ZnTiO3 (Cmc21) by r2SCAN -> heat of formation -2.60 eV atom⁻¹ [experiment: ZnTiO3 (R-3): formation enthalpy -309.1 kcal/mol (298 K)]
Ca3InGa (Cmcm, orthorhombic) by vdW-DF-cx (remark: doubtful: it includes the strain energy of another functional's geometry) -> heat of formation -0.43 eV atom⁻¹
rhombohedral CrCl3 (R-3, rhombohedral), ultrathin sheet, 1 layer thick by rev-vdW-DF2 -> heat of formation -1.22 eV atom⁻¹
MoWCo4Ni2 (Cmmm, orthorhombic) by mBEEF -> heat of formation 0.05 eV atom⁻¹
Ta2WGe6 (C222, orthorhombic) by r2SCAN -> heat of formation -0.06 eV atom⁻¹
ScIn2Se4 (R-3m, rhombohedral), ultrathin sheet, 1 layer thick by rev-vdW-DF2 -> heat of formation -0.82 eV atom⁻¹
Ca4Au5In (P4/mmm, tetragonal) by HSE06 (remark: doubtful: it includes the strain energy of another functional's geometry) -> heat of formation -0.62 eV atom⁻¹
Mg2CdZn5O8 (Pm, monoclinic) by LDA (remark: doubtful: it includes the strain energy of another functional's geometry) -> heat of formation -1.91 eV atom⁻¹
WCoGe (Pnma) by r2SCAN+rVV10 -> heat of formation 0.07 eV atom⁻¹
In3AlGa2As3Sb3 (P31m, trigonal) by vdW-DF2 -> heat of formation -0.23 eV atom⁻¹
RuRhAlSi (F-43m, cubic) by vdW-DF3-opt1 (remark: doubtful: it includes the strain energy of another functional's geometry) -> heat of formation -0.78 eV atom⁻¹
Ba2IrO4 (I4/mmm, tetragonal) by SCAN+rVV10 (remark: doubtful: it includes the strain energy of another functional's geometry) -> heat of formation -2.21 eV atom⁻¹
Hf3TiS4Se4 (Pm, monoclinic) by rev-vdW-DF2 (remark: doubtful: it includes the strain energy of another functional's geometry) -> heat of formation -1.46 eV atom⁻¹
Pt8Cu3Ag (P-4m2, tetragonal) by HSE06 (remark: doubtful: it includes the strain energy of another functional's geometry) -> heat of formation 0.07 eV atom⁻¹
NdAl2Ge2 (P-3m1, trigonal) by r2SCAN -> heat of formation -0.54 eV atom⁻¹
Sn2GeTe2Se2 (C2/m, monoclinic) by optPBE-vdW -> heat of formation -0.23 eV atom⁻¹